Calculated properties

At the PBEsol + non-self-consistent spin-orbit coupling on rescaled r2SCAN geometries level, a free-standing 0.77 nm thick (010) film of RhSi in Pnma (5-layer slab at 300 K, current in the [100] direction) (remark: not checked against measurements; functionals differ widely on its moments) shows a G_ball/W (ΔEF = -0.2 eV) of 2.88 G₀/nm, a G_ball/W (ΔEF = -0.1 eV) of 3.62 G₀/nm, a G_ball/W (ΔEF = +0.1 eV) of 2.57 G₀/nm and a G_ball/W (ΔEF = +0.2 eV) of 2.94 G₀/nm. At the RPBE on rescaled r2SCAN geometries level, a free-standing 3.03 nm thick (10-10) film of WC in P-6m2 (24 atomic layers thick, inequivalent surfaces, C termination on top, current in the [0001] direction at 300 K) (remark: not checked against measurements; functionals differ widely on its moments) shows a G_ball/W (ΔEF = -0.2 eV) of 16.0 G₀/nm, a G_ball/W (ΔEF = -0.1 eV) of 15.8 G₀/nm, a G_ball/W (ΔEF = +0.1 eV) of 15.2 G₀/nm and a G_ball/W (ΔEF = +0.2 eV) of 14.3 G₀/nm. According to RPBE on rescaled PBEsol geometries, a free-standing 1.1 nm thick (110) film of Co in Fm-3m (9-layer slab at 300 K, current in the [001] direction) (remark: not checked against measurements; a lower magnetic state may have been missed) has a ballistic conductance normalised to width of 19.3 G₀/nm, a ballistic conductance per unit cross-sectional area of 1.32 ×10¹⁵ S/m², a ballistic conductance per unit area relative to bulk of 0.805, a ratio of electrical conductivity to that of the bulk for a common constant relaxation time of 0.725 and a ratio of majority-spin to total ballistic conductance of 34 %. According to r2SCAN, a free-standing 1.46 nm thick (110) film of PtAl2 in Fm-3m (7 atomic layers, 300 K, current along [001]) (remark: not checked against measurements) has a ballistic conductance normalised to width of 12.9 G₀/nm, a ballistic conductance per unit cross-sectional area of 0.686 ×10¹⁵ S/m², a ballistic conductance per unit area relative to bulk of 0.745 and a ratio of electrical conductivity to that of the bulk for a common constant relaxation time of 0.532. At the PBEsol on rescaled r2SCAN geometries level, a free-standing 0.8 nm thick (110) film of TiSi2 in Cmcm (atomic layers: 14, termination: Si on both faces, as-cut spacing to next Si layer: 0.40 Å, temperature: 300 K, transport direction: [1-10]) (remark: not checked against measurements) shows a G_ball/W (ΔEF = -0.2 eV) of 2.96 G₀/nm, a G_ball/W (ΔEF = -0.1 eV) of 3.28 G₀/nm, a G_ball/W (ΔEF = +0.1 eV) of 3.08 G₀/nm and a G_ball/W (ΔEF = +0.2 eV) of 2.37 G₀/nm. According to r2SCAN, a free-standing 1.07 nm thick (11-20) film of IrAl3 in P6_3/mmc (5-layer slab at 300 K, current in the [1-100] direction) (remark: not checked against measurements) has a G_ball/W (ΔEF = -0.2 eV) of 6.39 G₀/nm, a G_ball/W (ΔEF = -0.1 eV) of 5.81 G₀/nm, a G_ball/W (ΔEF = +0.1 eV) of 5.58 G₀/nm and a G_ball/W (ΔEF = +0.2 eV) of 4.96 G₀/nm. At the r2SCAN level, a free-standing 1.28 nm thick (100) film of NiSi in Pnma (20 atomic layers, both faces Si-terminated and cut 0.87 Å above the next Ni layer, with 5.4 F atoms/nm² adsorbed in an ordered layer on the top face, 300 K, current along [010]) (remark: not checked against measurements) shows a G_ball/W (ΔEF = -0.2 eV) of 9.15 G₀/nm, a G_ball/W (ΔEF = -0.1 eV) of 9.33 G₀/nm, a G_ball/W (ΔEF = +0.1 eV) of 8.14 G₀/nm and a G_ball/W (ΔEF = +0.2 eV) of 8.58 G₀/nm. At the RPBE on rescaled r2SCAN geometries level, a free-standing 1.86 nm thick (0001) film of Ti in P6_3/mmc (8-layer slab at 300 K, current in the [1-100] direction) (remark: not checked against measurements; functionals differ widely on its moments) shows a G_ball/W (ΔEF = -0.2 eV) of 14.3 G₀/nm, a G_ball/W (ΔEF = -0.1 eV) of 13.0 G₀/nm, a G_ball/W (ΔEF = +0.1 eV) of 18.4 G₀/nm and a G_ball/W (ΔEF = +0.2 eV) of 23.7 G₀/nm. At the r2SCAN level, a free-standing 1.05 nm thick (10-11) film of Re in P6_3/mmc (10 atomic layers, both surfaces Re-terminated and cleaved 0.35 Å above the next layer, T = 300 K, transport along [11-2-3]) (remark: not checked against measurements) shows a G_ball/W (ΔEF = -0.2 eV) of 11.8 G₀/nm, a G_ball/W (ΔEF = -0.1 eV) of 9.93 G₀/nm, a G_ball/W (ΔEF = +0.1 eV) of 8.82 G₀/nm and a G_ball/W (ΔEF = +0.2 eV) of 11.0 G₀/nm. At the PBEsol + non-self-consistent spin-orbit coupling on rescaled r2SCAN geometries level, a free-standing 2.97 nm thick (110) film of Al2Au in Fm-3m (14-layer slab at 300 K, current in the [001] direction) (remark: not checked against measurements) shows a ballistic conductance normalised to width of 18.5 G₀/nm, a ballistic conductance per unit cross-sectional area of 0.483 ×10¹⁵ S/m², a ballistic conductance per unit area relative to bulk of 0.731 and a ratio of electrical conductivity to that of the bulk for a common constant relaxation time of 0.453. At the RPBE on rescaled r2SCAN geometries level, a free-standing 3.02 nm thick (0001) film of MoP in P-6m2 (19-atomic-layer slab, Mo termination on both surfaces, ordered O overlayer adsorbed on the upper one at a coverage of 5.5 atoms/nm², 300 K, current ∥ [1-100]) (remark: not checked against measurements) shows a ballistic conductance normalised to width of 21.8 G₀/nm, a ballistic conductance per unit cross-sectional area of 0.556 ×10¹⁵ S/m², a ballistic conductance per unit area relative to bulk of 0.931, a ratio of electrical conductivity to that of the bulk for a common constant relaxation time of 0.661 and a ballistic conductance ratio G/G_clean (same crystallographic direction) of 0.923. At the r2SCAN level, a free-standing 0.73 nm thick (100) film of AlPt in P2_13 (6 atomic planes, top and bottom Al/Pt-terminated and truncated 0.92 Å above the next Al/Pt plane, ordered O adatoms on the top face at a coverage of 4.2 nm⁻², 300 K, in-plane transport along the less conducting <100> axis) (remark: not checked against measurements) shows a ballistic conductance normalised to width of 2.83 G₀/nm, a ballistic conductance per unit cross-sectional area of 0.300 ×10¹⁵ S/m², a ballistic conductance per unit area relative to bulk of 1.48, a ratio of electrical conductivity to that of the bulk for a common constant relaxation time of 0.822 and a ballistic conductance ratio G/G_clean (same crystallographic direction) of 0.645. At the PBEsol + non-self-consistent spin-orbit coupling on rescaled r2SCAN geometries level, a free-standing 1.76 nm thick (100) film of TaN in Fm-3m (8-layer slab at 300 K, current in the [001] direction) (remark: not checked against measurements) shows a ballistic conductance normalised to width of 22.6 G₀/nm, a ballistic conductance per unit cross-sectional area of 1.00 ×10¹⁵ S/m², a ballistic conductance per unit area relative to bulk of 0.710 and a ratio of electrical conductivity to that of the bulk for a common constant relaxation time of 0.561. At the RPBE on rescaled r2SCAN geometries level, a free-standing 1.11 nm thick (001) film of HfAl3 in I4/mmm (D0₂₂ structure, 5 atomic layers, Al-terminated on both faces, 300 K, current along [110]) (remark: not checked against measurements) shows a ballistic conductance normalised to width of 6.70 G₀/nm, a ballistic conductance per unit cross-sectional area of 0.463 ×10¹⁵ S/m², a ballistic conductance per unit area relative to bulk of 1.02 and a ratio of electrical conductivity to that of the bulk for a common constant relaxation time of 0.700. According to r2SCAN, a free-standing 1.83 nm thick (100) film of TaP in I41md (11 atomic layers, 300 K, current along [010]) (remark: not checked against measurements; magnetic here, unlike the bulk, perhaps spuriously; functionals differ widely on its moments; very sensitive to the Fermi level) has a G_ball/W (ΔEF = -0.2 eV) of 6.66 G₀/nm, a G_ball/W (ΔEF = -0.1 eV) of 5.76 G₀/nm, a G_ball/W (ΔEF = +0.1 eV) of 3.54 G₀/nm and a G_ball/W (ΔEF = +0.2 eV) of 4.16 G₀/nm. According to PBEsol + non-self-consistent spin-orbit coupling on rescaled r2SCAN geometries, a free-standing 0.85 nm thick (01-12) film of Pt2Al3 in P-3m1 (12 atomic layers, 300 K, current along [01-1-1]) (remark: not checked against measurements) has a G_ball/W (ΔEF = -0.2 eV) of 3.54 G₀/nm, a G_ball/W (ΔEF = -0.1 eV) of 3.30 G₀/nm, a G_ball/W (ΔEF = +0.1 eV) of 2.73 G₀/nm and a G_ball/W (ΔEF = +0.2 eV) of 2.28 G₀/nm.